First-principles data

compound; space group; case; theory; remark; result
Ag2 Cs2 Mg1 Mn1 S4; C222; -; hybrid DFT (HSE06); -; "onset of strong absorption (10 per μm) 4.108 eV; reflectance at 589 nm 12.95 %; refractive index at 589 nm 2.124; extinction coefficient at 589 nm 0.000; refractive index at 193 nm 2.019; extinction coefficient at 193 nm 1.403"
Au2 Ba4 Bi1 P1; Pmmm; -; DFT (r2SCAN); -; computed band gap 0.4 eV
Ni1 O4 Pt1; P-3m1; -; hybrid DFT (HSE06); -; "computed smallest direct gap 1.585 eV; hole mass (harmonic mean over directions) 2.167 m_e"
ordered Mg2Sn0.25Si0.75O4; Pm; -; DFT (r2SCAN); -; mean distance from the Sn site to its 4 nearest neighbours 1.938 Å
Ag2 Cu1 O4 P1; P1; under uniaxial strain of +1.6% in the [001] direction, other dimensions fixed; DFT (r2SCAN); -; electron effective mass 0.92 m_e
Au1 La3 N3; P4/mmm; -; hybrid DFT (HSE06); -; volume 18 Å³/atom
Fe2 Ru9 Zn1; P4/mmm; -; DFT (r2SCAN); doubtful; "density of states within about 0.4 eV of the Fermi level 1.042 states/eV per atom; spin polarisation near the Fermi level 11.51 %; largest spin moment on one atom 2.663 μB"
Pb2CdSnS4; P4mm; +0.5% biaxial strain in the (001) plane; DFT-LDA; -; computed band gap 0.0 eV